{"formula": "NbPtSi", "sg": "#186", "xc": "GGA-PBEsol", "density of states within about 0.2 eV of the Fermi energy [states/eV per atom]": 0.662, "G_VRH [GPa]": 66.65, "Hill-averaged Young's modulus [GPa]": 180.2, "elastic modulus C11 [GPa]": 345.9, "elastic modulus C12 [GPa]": 214.9, "elastic modulus C13 [GPa]": 155.3}
{"formula": "CdHg₃STe₃", "sg": "#38", "case": "+1.6% (001) biaxial strain, out-of-plane dimension fixed", "xc": "GAM", "strain-induced change in total energy [meV per atom]": 2.844, "⟨σ∥⟩ (tension positive) [GPa]": 0.959}
{"formula": "Ta8AlGaGe2", "sg": "P422", "case": "+1.2% biaxial strain in the (001) plane", "xc": "r²SCAN", "cell length a [Å]": 6.346, "lattice parameter c [Å]": 5.080, "crystal density [g cm⁻³]": 13.71, "average distance from each atom to its closest neighbor [Å]": 2.644, "d_min(Ta–first shell) [Å]": 2.696, "maximum first-shell bond length around tantalum [Å]": 3.389}
{"formula": "Ba₂TlTaO₆", "sg": "#225", "xc": "r²SCAN", "lowest ω_opt(Γ) (< 0 if imaginary) [cm-1]": -86.20, "relative permittivity εr (electronic contribution, averaged over directions)": 4.831, "n_avg (long-wavelength limit, mean over directions)": 2.198, "linear birefringence (e-ray index minus o-ray index)": 0.000}